[r²SCAN+rVV10] monoclinic C12H10Co2O11S2 (#15): gap slope with pressure = -74.1 meV/GPa, calculated gap slope with log volume = 2.12 eV, calculated least direct gap slope with log volume = 2.08 eV, log moment slope with log volume = -0.01, hydrostatic bulk modulus = 28.6 GPa
[r2SCAN] orthorhombic barium monoaluminate (#40): gap slope with pressure = 37.7 meV/GPa, calculated gap slope with log volume = -3.37 eV, calculated least direct gap slope with log volume = -3.37 eV, hydrostatic bulk modulus = 89.3 GPa